We ran r²SCAN+rVV10 on MoSi3N4F4 (R3m) and found that its magnetic moment per atom is 0.00 μB/atom.
We ran at 1064 nm, r²SCAN carried to HSE06's gap by Miller's rule on Rb2MgSiS4 (C2) (wavelength: 1064) and found that its maximum phase-matched d$_{eff}$ at 1064 nm is 1.92 pm/V, its squared phase-matched non-linear coefficient over refractive index cubed at 1064 nm is 0.65 pm²/V², its Kurtz–Perry effective NLO coefficient d$_{KP}$ at a fundamental wavelength of 1064 nm is 1.81 pm/V and its d$_{max}$ at 1064 nm for E(2ω) ∥ E(ω) is 2.98 pm/V.
We ran r2SCAN on ScRh$_{6}$Si$_{4}$ (P$\bar{6}$m2) and found that its ΔH$_{f}$ is -1.00 eV/atom.
When KAgPdF$_{6}$ (P312) is calculated with r²SCAN+rVV10, the magnetic moment per atom is 0.00 μB/atom.
When LaLuTeSe$_{2}$ (Cmcm) is calculated with r2SCAN, the theoretical direct band gap is 0.86 eV.
When Ca$_{2}$AuSb (Pnma) is calculated with HSE06, the theoretical VBM–CBM gap is 0.00 eV.
We ran r2SCAN on Fe$_{3}$Co$_{2}$RhSi$_{2}$ (P$\bar{4}$m2) and found that its ΔH$_{f}$ is -0.42 eV/atom.
When Tl$_{3}$ErBr$_{6}$ (C2) is calculated with r²SCAN+rVV10, the crystallographic density D$_{x}$ is 5.57 g/cm^3 and the energy relative to competing phases is 39 meV/atom.
When La2CeAs3 (P-3m1) is calculated with r2SCAN, the magnitude of the spin polarization at the Fermi level is 0.0 %.
When Li2LaAgP2 (P3m1) is calculated with r²SCAN+rVV10, the atomic volume is 18.1 Å3/atom.
When Cs2FeCl4 (I4/mmm) is calculated with r²SCAN+U+rVV10, the atomic volume is 30.6 Å3/atom.
We ran PBE on I (Fm-3m) and found that its ΔH$_{f}$ is 0.48 eV/atom.
When BaMn(CO$_{3}$)F$_{2}$ (P6$_{3}$/m) is calculated with r2SCAN, the crystallographic density D$_{x}$ is 4.69 g/cm^3, the energy relative to competing phases is 5 meV/atom and the cohesive energy E$_{c}$ is 5.55 eV/atom.
When TaOsB (P$\bar{6}$2m) is calculated with PBE, the ΔH$_{f}$ is -0.48 eV/atom.
We ran r²SCAN linear response, Monte Carlo on Sr$_{2}$CuO$_{2}$Cl$_{2}$ (I4/mmm) and found that its AFM transition temperature T_N from linear-response J$_{ij}$ is 202 K. Experimentally, it has a Néel temperature of 257 K (K2NiF4 type, single crystal, neutron diffraction).
When Ag$_{2}$CdO$_{4}$ (Pbcm) is calculated with r2SCAN, the atomic volume is 12.7 Å3/atom.